Task: estimate the r²SCAN (CP2K, on a learned potential's structure, mesh ang: 28, transmission mesh ang: 130) result for a (21-30) grain boundary in Ru.
Answer: specific resistance 0.586 fΩ m²

Q: What does kinetic Monte Carlo on the mean of r²SCAN and BEEF-vdW give for O/Rh(1 ML)/Ir(111) (30 L O$_{2}$ dosed at 400 K)?
A: The θ$_{O}$ is 0.48 ML.

Task: estimate the r²SCAN (VASP, unrelaxed, k points: 4) result for sample 11 of the contact of amorphous Ti$_{0.50}$Si$_{0.50}$ on silicon with Si replaced by Al at plane 3, site 1 (4 Si neighbours).
Answer: E$_{seg}$ relative to the bulk -0.62 eV and electron Schottky barrier shift Δφ$_{Bn}$ 0.272 eV

Task: estimate the CCSD(T) at the basis limit result for the insertion reaction of B(OH) with the H$_{3}$Si–SiH$_{2}$F σ bond.
Answer: energy of the insertion transition state relative to the free reactants 22.39 kJ mol⁻¹ and reaction energy ΔE -176.69 kJ mol⁻¹

Task: estimate the HSE06 (VASP, unrelaxed, k points: 2) result for sample 1 of the contact of amorphous Co$_{0.50}$Si$_{0.50}$ on silicon with Si replaced by As at plane 4, site 1 (4 Si neighbours).
Answer: E$_{seg}$ relative to the bulk -0.79 eV and electron Schottky barrier shift Δφ$_{Bn}$ -0.690 eV

Q: What does HSE06+SOC give for Se for Si in the film (site 6, with 7 Ti and 2 Si as neighbours) at a contact of amorphous Ti0.50Si0.50 on Si, wide sample 3?
A: The E$_{seg}$ relative to the bulk is -1.27 eV and the electron Schottky barrier shift Δφ$_{Bn}$ is 0.048 eV.

Task: estimate the r²SCAN (VASP, four layers) result for the Al/Ir/Rh(111) surface (one Al layer) with adsorbed oxygen.
Answer: O adsorption energy (θ = 1/2 → 1 ML) -5.10 eV

Task: estimate the r²SCAN result for a Σ5(210) Ir GB with C_i at site 1.
Answer: grain boundary expansion 0.614 Å and specific resistance 1.021 fΩ m²

Task: estimate the PET-MAD (a learned potential) result for the O-doped Cu Σ27(115) grain boundary (open substitutional site, 3× cell).
Answer: segregation energy per point defect 0.0400 eV and grain boundary expansion 0.547 Å

Q: What does HSE06 (VASP, unrelaxed, k points: 2) give for the amorphous Ti$_{0.33}$(Si,Ge)0.67 contact to Si$_{0.5}$Ge$_{0.5}$ with Ge replaced by Ga at film site 6 (neighbouring atoms 3 Ti, 1 Ge and 2 Si, sample 3)?
A: The E$_{seg}$ relative to the bulk is -0.78 eV and the electron Schottky barrier shift Δφ$_{Bn}$ is 0.048 eV.

Q: What does PET-MAD (a learned potential) give for Si hopping along Si⁰-Si²⁺-O at a Si(001)/SiO2 interface, model A (entry 23: Si-Si 2.35 Å, Si-O-Si 139°)?
A: The form. energy w.r.t. the atom in c-Si is 4.56 eV.

Q: What does CCSD(T) at the basis limit give for the insertion reaction of GeH$_{2}$ with the H$_{3}$Ge–GeH$_{3}$ σ bond?
A: The energy of the insertion transition state relative to the free reactants is 16.46 kJ mol⁻¹ and the reaction energy ΔE is -182.61 kJ mol⁻¹.

Q: What does the mean of r²SCAN and BEEF-vdW give for O/Pt(1 ML)/Ir(111) (100 L O$_{2}$ dosed at 300 K)?
A: The chemisorption energy of the last oxygen atoms added is -0.64 eV and the average adsorption energy per O atom is -0.57 eV.

Q: What does r²SCAN (VASP, on a learned potential's structure, cutoff ev: 450, mesh ang: 32, semicore: True) give for a (21$\bar{3}$0) GB in Ru with O inserted in interstice 1?
A: The segregation energy per point defect is -2.27 eV.

Q: What does r²SCAN (VASP, four layers) give for O/Pd(1 ML)/Os(0001)?
A: The adsorption energy E$_{ads}$ of O at 1/4 monolayer is -0.94 eV, the incremental adsorption energy of O from 1/4 to 1/2 ML coverage is -0.42 eV and the O adsorption energy (θ = 1/2 → 1 ML) is 0.92 eV.

Q: What does r²SCAN (our DFT code, on VASP's structure) give for sample 1 of the junction between amorphous Co$_{0.50}$Si$_{0.50}$ and the underlying Si with one B atom in an interstice of the film (site 1, coordination shell of 1 Co and 3 Si)?
A: The E$_{seg}$ relative to the bulk is -0.78 eV and the electron Schottky barrier shift Δφ$_{Bn}$ is 0.03 eV.

Q: What does LDA (SIESTA, on a learned potential's structure, single-ζ) give for the ruthenium (20$\bar{2}$1) grain boundary co-doped with oxygen (interstitial site 1), carbon (loose substitutional site) and sulfur (tight substitutional site)?
A: The specific resistance is 0.991 fΩ m².

Task: estimate the HSE result for Ga diffusion along Si⁴⁺–O–Si⁴⁺ in a-SiO$_{2}$ with one V$_{O}$ (crossing 47, ∠Si–O–Si = 167°).
Answer: form. energy w.r.t. the atom in c-Si 2.67 eV, reaction energy of the hop -0.140 eV and E$_{m}$ 0.0200 eV

Q: What does r²SCAN give for P_Si at the a-Ti$_{0.50}$Si$_{0.50}$/Si interface (wide sample 4, layer 1, site 6, nearest neighbors: 4 Ti, 3 Si)?
A: The excess volume introduced by the dopant is 0.697 Å^3, the post-dopant-removal residual energy is 0.0016 eV and the size of the volume change retained after the dopant is taken out is 0.31 Å^3.

Task: estimate the PET-MAD (a learned potential) result for a Mo Σ3(112) grain boundary with O at interstitial site 2 (3-fold supercell).
Answer: segregation energy per point defect -1.54 eV, grain boundary energy -0.0900 J/m^2 and grain boundary expansion 0.189 Å

Q: What does the mean of r²SCAN and BEEF-vdW give for oxygen on Zr(0001) at -1.3% strain?
A: The adsorption energy E$_{ads}$ of O at 1/4 monolayer is -5.96 eV, the incremental adsorption energy of O from 1/4 to 1/2 ML coverage is -5.79 eV, the O adsorption energy (θ = 1/2 → 1 ML) is -5.13 eV and the energy of interchanging the first and second layers of the O-covered surface is 0.00 eV per atom.

Task: estimate the r²SCAN result for B for Si in plane 4 (site 1, with 4 Si as neighbours) at a contact of amorphous Ni0.50Si0.50 on Si, sample 4.
Answer: excess volume introduced by the dopant -12.4 Å^3, post-dopant-removal residual energy 0.00082 eV and size of the volume change retained after the dopant is taken out 0.28 Å^3

Task: estimate the BEEF-vdW (VASP) result for oxygen on Rh(111), after 10 L of O2 at 450 K.
Answer: chemisorption energy of the last oxygen atoms added -1.22 eV and average adsorption energy per O atom -1.62 eV

Task: estimate the CCSD(T) (PySCF, basis: cc-pV(T+d)Z) result for the insertion reaction of SiCl(SiH$_{3}$) with the H$_{3}$Si–NH$_{2}$ σ bond.
Answer: prereactive complex binding energy 89.61 kJ mol⁻¹

Task: estimate the CCSD(T) (PySCF, basis: cc-pV(T+d)Z) result for the insertion reaction of Al(CH$_{3}$) with the H$_{3}$Si–PH$_{2}$ σ bond.
Answer: reaction energy ΔE -136.01 kJ mol⁻¹

Q: What does r²SCAN give for a (31$\bar{4}$0) GB in Ru with C inserted in interstice 2?
A: The grain boundary expansion is 0.440 Å and the specific resistance is 0.831 fΩ m².

Q: What does r²SCAN (VASP, relaxed) give for sample 10 of the interface between amorphous Ti$_{0.50}$(Si,Ge)0.50 and the underlying Si$_{0.5}$Ge$_{0.5}$ with P-for-Ge substitution in the film (site 11, adjacent to 6 Ti and 2 Si)?
A: The E$_{seg}$ relative to the bulk is -1.46 eV, the electron Schottky barrier shift Δφ$_{Bn}$ is -0.011 eV and the excess volume introduced by the dopant is -3.52 Å^3.

Task: estimate the kinetic Monte Carlo on the mean of r²SCAN and BEEF-vdW result for oxygen on V(110), after 100 L of O2 at 250 K (remark: a bulk oxide is more stable).
Answer: θ$_{O}$ 1 ML

Task: estimate the r²SCAN (our DFT code, unrelaxed) result for substitutional B on Si site 4 (1 Ti and 4 Si neighbors) in layer 2 of the a-Ti$_{0.50}$Si$_{0.50}$/Si interface (sample 7).
Answer: E$_{seg}$ relative to the bulk -0.31 eV and electron Schottky barrier shift Δφ$_{Bn}$ 0.208 eV

Q: What does r²SCAN (our DFT code, on VASP's structure) give for Sb_Si on the film side of the a-Ti$_{0.50}$(Si,Ge)0.50/Si$_{0.5}$Ge$_{0.5}$ contact (wide sample 4, site 22, neighbors: 7 Ti + 1 Ge + 1 Si)?
A: The E$_{seg}$ relative to the bulk is -0.81 eV and the electron Schottky barrier shift Δφ$_{Bn}$ is -0.008 eV.

Q: What does r²SCAN (our DFT code, on VASP's structure) give for As for Si in plane 5 (site 1, with 4 Si as neighbours) at a contact of amorphous Ti0.50Si0.50 on Si, sample 17?
A: The E$_{seg}$ relative to the bulk is -0.33 eV and the electron Schottky barrier shift Δφ$_{Bn}$ is -0.900 eV.

Task: estimate the LDA (CP2K, on a learned potential's structure, mesh ang: 28, transmission mesh ang: 130) result for a Σ11 CSL boundary in Cu with a (113) boundary plane.
Answer: specific resistance 0.061 fΩ m²